DFT results

An O atom (bonded to 1 In and 2 Ga; to 2 In and 2 Ga without the defect; 2.20 Å from the defect) at interstitial H (charge -1; as a hydroxyl; nearest metals Ga at 2.3 Å, In at 2.7 Å, In at 2.8 Å, In at 3.1 Å and Ga at 3.2 Å) in amorphous indium gallium zinc oxide with an atomic ratio of In:Ga:Zn = 2:3:1 was studied in HSE06 on r2SCAN geometries (remark: such values missed their lab check; a learned potential made the glass; it may ionize in a larger cell; metals trap two of the electrons, and in HSE06 such forms are almost never as stable as charge +1; the sign means little, as η is near 1), where its oxygen-17 quadrupolar coupling C_Q equals 3.70 MHz.
An O atom (bonded to 3 Ga; 3.56 Å from the defect) at interstitial H (charge +1; as a hydroxyl; nearest metals Ga at 2.5 Å, Ga at 2.7 Å, Ga at 2.7 Å, In at 2.7 Å and Ga at 3.3 Å) in amorphous In-Ga oxide (In:Ga = 1:2) was studied in LAK on r2SCAN geometries (remark: such values missed their lab check; a learned potential made the glass), where its oxygen-17 quadrupolar coupling C_Q equals 6.34 MHz.